First-principles data

Sr2RuZnO6 (C2/m), point defect Hg_Zn, substitution level 1/4 by PBEsol+DMFT => largest persistent d-electron local moment in the paramagnet 1.663 μ_B, maximum instantaneous local moment of a d shell 2.226 μ_B
TaNbW2 (P4/mmm), (110) facet, 4.5 Å thick film by HSEsol+SOC => work function φ 4.77 eV
MgNi2Al (P4/mmm), (110) surface, 4.1 Å film by HSE06 => near-Fermi-level density of states (DOS, window half-width ≈ 0.2 eV) 0.468 states/eV per atom
Y4Au3Zn (P4/mmm) by r2SCAN => volume per atom 22.9 Å³/atom
KLiCu2Cl4 (I222), neutral Cl vacancy, 32-atom cell by r2SCAN (remark: doubtful: the result may have an error that comes from the set-up or the analysis) => maximum site-projected spin moment 0.133 μ_B
CaGe2P2 (R-3m) by LDA => ΔEf -0.50 eV atom⁻¹
Y3InIr4O14 (R-3m) by r2SCAN => speed of sound (shear waves, polycrystal) 3.259 km s⁻¹, Debye temperature from elastic wave velocities 477.3 K
Sc6Cu5Zn (Cmmm), point defect Hf_Sc (next to 7 Cu, 6 Sc and 1 Zn), substitution level 1/18 by r2SCAN+SOC (remark: doubtful: it includes the strain energy of another functional's geometry) => substitution energy 0.43 eV